With r²SCAN, we obtain for Sc5SbTe4(001) surface (I4/m) (film thickness 8.7 Å) a surface formation energy of 0.41 J/m². Calculations on the (110) surface of Ca2HgSn (Fm-3m) (16.0 Å film) with r²SCAN yield a surface formation energy of 0.66 J/m². With r²SCAN+SOC, we obtain for intermetallic WRhPt(100) surface (Imm2) (film thickness 6.8 Å) (remark: doubtful: it includes the strain energy of another functional's geometry) a surface formation energy of 2.81 J/m². Calculations on the (100) surface of Hf2Si (I4/mcm) (6.5 Å film) with r²SCAN yield a surface formation energy of 2.78 J/m². Calculations on AgBi2S3Cl(010) surface (P21/m) (film thickness 7.9 Å) with LAK (remark: doubtful: it includes the strain energy of another functional's geometry) yield a surface formation energy of 0.34 J/m². Calculations on the (110) surface of strontium copper germanide SrCuGe (I41md) (film thickness 7.6 Å) with HSE (remark: doubtful: it includes the strain energy of another functional's geometry) yield a surface formation energy of 0.82 J/m². With TM, we obtain for the (010) surface of TaV2N (C2/m) (4.4 Å film) (remark: doubtful: it includes the strain energy of another functional's geometry) a surface formation energy of 2.73 J/m². Calculations on the (001) surface of gallium antimonide GaSb (P42/mnm) (film thickness 6.5 Å) with vdW-DF-cx (remark: doubtful: it includes the strain energy of another functional's geometry) yield a surface formation energy of 0.54 J/m². Calculations on intermetallic Pt3Au2Cu4(100) surface (C2/m) (film thickness 4.0 Å) with r²SCAN yield a surface formation energy of 1.75 J/m². Calculations on the (11-20) surface of rubidium sodium manganese hydride Rb2NaMnH6 (P-3m1) (film thickness 11.9 Å) with MACE-MPA-0+D3(BJ) (machine-learned potential) yield a surface formation energy of 0.35 J/m². Calculations on WSiC2(11-20) surface (R3m) (film thickness 7.7 Å) with r²SCAN yield a surface formation energy of 2.06 J/m². Calculations on Ra2SrPo3(10-10) surface (P-3m1) (film thickness 8.7 Å) with r²SCAN yield a surface formation energy of 0.57 J/m².